Simulation summary

rSCAN run on rhombohedral Fe2CoNi3O8 (R-3m) (remark: doubtful: it includes the strain energy of another functional's geometry) finished: E_mix (ref. FeNi2O4 and FeCo2O4, both Fd-3m) = -295.4 meV per atom